{"compound": "RbOsNbO6", "space_group": "Cm, monoclinic", "method": "HSE06", "maximum magnitude of the atomic-sphere moment μ(Os) [Bohr magnetons]": 0.77}
{"compound": "Sc3Co2Sn7", "space_group": "Cmmm, orthorhombic", "method": "r2SCAN", "ΔHf [eV/atom]": -0.20}
{"compound": "NaBiPaS4", "space_group": "Imma, orthorhombic", "method": "r2SCAN+rVV10 shifted to the HSE06 gap", "index of refraction along a at a wavelength of 589 nm": 2.53, "refractive index at 589 nm for light polarized along b": 2.49, "refractive index nc at 589 nm": 2.51}
{"compound": "BiCrS2", "space_group": "R-3m, rhombohedral", "method": "r2SCAN", "average interband contribution to Im(ε) in the 800–2500 nm range": 2.3}
{"compound": "Zn2Al3", "space_group": "C2/m, monoclinic", "method": "r2SCAN", "resistivity–mean free path product along the worst axis [×10⁻¹⁶ Ω m²]": 8.51}
{"compound": "Ca2Y3Te6", "space_group": "C2/m, monoclinic", "method": "r2SCAN+rVV10", "mean net atomic charge of Ca from Bader analysis [e]": 1.45, "mean net atomic charge of Y from Bader analysis [e]": 1.81, "mean net atomic charge of Te from Bader analysis [e]": -1.39}
{"compound": "Ag6ZnF12", "space_group": "R-3, rhombohedral", "method": "r2SCAN", "local magnetic moment on Ag [Bohr magnetons]": 0.41, "local magnetic moment on Zn [Bohr magnetons]": 0.04}
{"compound": "CaGdCuTe3", "space_group": "Cmcm", "method": "HSE06", "calculated band gap [eV]": 1.08}